ScFe2B2 in I4/mmm by r2SCAN → ⟨V_Bader⟩(Sc) 9.3 Å3, ⟨V_Bader⟩(Fe) 10.9 Å3, ⟨V_Bader⟩(B) 10.4 Å3